amorphous InGaZnO4 of low density (5.24 g/cm³), O atom (bonded to 2 Ga and 1 Zn; 3.22 Å from the defect) at an O vacancy (charge 0; the missing O was bonded to 1 Ga and 2 Zn; nearest metals Zn at 1.4 Å, Zn at 1.6 Å, Ga at 1.6 Å, Zn at 3.5 Å and Ga at 3.6 Å)
functional: r2SCAN
remark: such values missed their lab check; a learned potential made the glass
¹⁷O quadrupolar coupling constant C_Q: 3.61 MHz
η (EFG): 0.38